First-principles data

At the DFT-r2SCAN level, hydrogen interstitial defect in a-In-Sc-O, In/Sc = 5/1 (+1 charge state, OH with O bonded to Sc (2.17 Å) and In×2 (2.22/2.35 Å), d(H···O) = 1.71 Å to the next O) (remark: a learned potential made the glass; this method's wavenumbers just missed their lab check) shows a harmonic O-H stretch wavenumber of 3081 cm-1, a O-H bond length of 0.996 Å and a Bader charge of H of 0.59 e.

At the DFT-r2SCAN level, hydrogen interstitial (H_i) in a-In-Ga-Sn-O with In:Ga:Sn = 4:1:1 (+1 charge state, OH with O bonded to Ga (2.07 Å) and In×2 (2.19/2.29 Å), d(H···O) = 1.79 Å to the next O) (remark: a learned potential made the glass; this method's wavenumbers just missed their lab check) shows a harmonic O-H stretch wavenumber of 3491 cm-1, a O-H bond length of 0.976 Å and a Bader charge of H of 0.60 e.

According to DFT-r2SCAN, hydrogen interstitial defect in a-In-Si-O, In/Si = 14/1 (charge state -1, H forms a hydroxyl on an O with three In neighbours (2.20, 2.21, 2.36 Å), nearest other O 1.44 Å from H) (remark: a learned potential made the glass; this method's wavenumbers just missed their lab check) has a harmonic O-H stretch wavenumber of 2257 cm-1, a O-H bond length of 1.041 Å and a Bader charge of H of 0.63 e.

According to DFT-r2SCAN, hydrogen interstitial (H_i) in a-In-Al-Zn-O with In:Al:Zn = 3:1:2 (+1 charge state, OH with O bonded to Zn (2.04 Å) and In×2 (2.22/2.34 Å), d(H···O) = 1.73 Å to the next O) (remark: a learned potential made the glass; this method's wavenumbers just missed their lab check) has a harmonic O-H stretch wavenumber of 3148 cm-1, a O-H bond length of 0.995 Å and a Bader charge of H of 0.60 e.